DFT results

At the GGA-PBEsol level, Pt on Zn's site in wurtzite ZnO (P63mc) (charge -1, 1 unpaired electron, Pt relaxed off the site) shows an on-site IFC of Pt (softest axis) of 6.5 eV/Å², a middle eigenvalue of the on-site force-constant matrix of Pt of 8.4 eV/Å² and a largest eigenvalue of the on-site force-constant matrix of Pt of 21.6 eV/Å².